Calculated properties

formula  symmetry  theory  cell volume per atom [A^3/atom]
SrGeSe2  Pmc21  r²SCAN+rVV10  26